Formula  System  Functional  Remark  Isotropic hf interaction constant a of ⁶⁹Ga [MHz]  Ga-69 dipolar hyperfine constant A_dip (A∥ = A_iso + 2A_dip) [MHz]
gallium mononitride  manganese substituting for gallium next to oxygen substituting for nitrogen, charge +1, spin 2, about Cs symmetry, nucleus: Ga with 4 N at 1.94 to 1.95 Å, 3.11 Å from the atom with the most spin, mean of 2 alike  r2SCAN on HSE06 geometries  the isotropic part lacks core polarization; in a test radical the isotropic part was over 25% off the all-electron value  16.4  1.09
monoclinic gallium sesquioxide  molybdenum substituting for gallium, charge +2, spin 1/2, on the Ga site with 6 O at a mean 2.00 Å, about Cs symmetry, nucleus: Ga with 4 O at 1.82 to 1.91 Å, 3.52 Å from the atom with the most spin, mean of 2 alike  r2SCAN on HSE06 geometries  the isotropic part lacks core polarization; in a test radical the isotropic part was over 25% off the all-electron value  11.3  0.81
gallium monophosphide  nitrogen substituting for phosphorus next to an interstitial hydrogen atom, charge 0, spin 1/2, about C3v symmetry, nucleus: Ga with 4 P at 2.35 to 2.36 Å, 3.7 Å from the atom with the most spin, mean of 3 alike  PBEsol on HSE06 geometries  the isotropic part lacks core polarization  115  4.59